ordered In$_{0.5}$Ga$_{0.5}$S (space group P2$_{1}$/m, No. 11), +2.4% equibiaxial strain in (010) | r2SCAN+D3(BJ) | calculated smallest direct gap 1.597 eV
C40 CrSi2 (space group P6222) | BLYP | calculated smallest direct gap 0.475 eV; vs expt.: smallest direct gap = 0.67 eV (optical absorption)
Pd2CoNi (space group C2/m) | r2SCAN | net moment 0.85 μB/atom
Ga$_{2}$PbBr$_{6}$ (space group R3, No. 146), -1.5% equibiaxial strain in (0001) | HSE06+D3 (remark: without LO-TO splitting) | top optical phonon 314 cm-1
Pt$_{4}$Cu (space group I4/mmm, No. 139) | PET-OMat-S (machine-learned potential) (remark: without LO-TO splitting) | top optical phonon 215 cm-1
PbAg$_{2}$S$_{2}$ (space group P$\bar{3}$m1, No. 164) | TASK | mean electron mass 0.23 m_e
CdZnS2 (space group P-4m2) | GW (G0W0 from HSE06) | calculated band gap 2.97 eV
ZnHfN$_{2}$ (space group I$\bar{4}$2d, No. 122), +1.6% equibiaxial strain in (001) | QSGW | calculated smallest direct gap 4.387 eV
TiMg (space group P4/nmm, No. 129) | revTPSS (remark: doubtful) | mean Fermi velocity 3.045 10⁵ m/s
In4AlSb5 (space group Imm2) | HSE03 | hole mass (harmonic mean over directions) 0.075 m_e
ordered K$_{0.5}$Na$_{0.5}$LiS (space group P4mm, No. 99) | r2SCAN | volume 19.7 Å³/atom
Cs$_{2}$Sr$_{2}$AsBi (space group P4mm, No. 99) | vdW-DF3-opt1 | volume 43.4 Å³/atom
ScWF6 (space group Fm-3m) | r2SCAN+SOC | volume 16.6 Å³/atom
Al3N2P (space group P3m1), +1.5% shear strain between [0001] and [11-20] | HISS (remark: doubtful) | calculated smallest direct gap 0.397 eV
Nb$_{2}$BP (space group P6$_{3}$/mmc, No. 194) | HISS | elastic constant C33 462.1 GPa | elastic constant C44 230.4 GPa | Poisson's ratio (Hill average) 0.217 | longitudinal speed of sound in a polycrystal 8.180 km/s | transverse speed of sound in a polycrystal 4.919 km/s | elastic Debye temperature 675.0 K
NbRh$_{2}$Al$_{3}$ (space group P4/mmm, No. 123) | HSE06 | volume 14.2 Å³/atom
AgAuBi$_{2}$O$_{4}$ (space group C2/m, No. 12) | r2SCAN | hole mass (harmonic mean over directions) 1.533 m_e | highest zone-centre vibration of the computed cell 652.1 cm⁻¹ | energy of mixing from AuBiO2 and AgBiO2 in the C2/m structure -6.011 meV/atom
NiPtCl$_{6}$ (space group R$\bar{3}$, No. 148) | LAK | net moment 0.25 μB/atom
ordered In$_{0.8}$Ga$_{0.2}$As$_{0.2}$Sb$_{0.8}$ (space group Imm2, No. 44), +1.2% equibiaxial strain in (001) | r2SCAN | longest distance from Sb to its first shell of neighbours 2.829 Å | strain normal to the (001) plane -1.252 %
HgSbP (space group Cm, No. 8), -0.8% axial strain in the [010] direction | r2SCAN+D3(BJ) (remark: without LO-TO splitting) | top optical phonon 358 cm-1
SrLi2 (space group P6/mmm) | SevenNet-0 (machine-learned potential) | volume 33.9 Å³/atom
magnesium tungsten oxide (space group C2/c, No. 15) | rVV10 | shear modulus (Hill average) 41.81 GPa | Young's modulus (Hill average) 102.3 GPa | Poisson's ratio (Hill average) 0.224
SrCa2Se3 (space group P-3m1) | HSE06 | mean electron mass 0.38 m_e
AgInI4 (space group I-4), at 3 GPa | PBEsol | lowest optical phonon at the zone centre (negative if imaginary) 37.53 cm⁻¹